Computed values

BuSH adsorbed on bare TiN(100), coverage 0.86 per nm², intact
functional: r2SCAN+rVV10
length of the shortest adsorbate-to-surface S-Ti bond: 2.69 Å
largest Δr(S–C) upon adsorption: 0.011 Å